Calculated properties

[r²SCAN] Cs2ZnSi (Cmcm): volume = 38.1 Å³/atom
[PET-MAD-S 1.6 (machine-learned potential)] ordered Ge₀.₅Sn₀.₅O₂ (C2, no. 5), at p = 2.5 GPa: volume = 14.5 Å³/atom
[HISS] Y₃PdNiCuSi₃ (P6̄, no. 174), (0001) biaxial strain, ε = +1.2%: volume = 17.8 Å³/atom
[EAM (force field)] Ag4Ni5 (I4/mmm): volume = 14.0 Å³/atom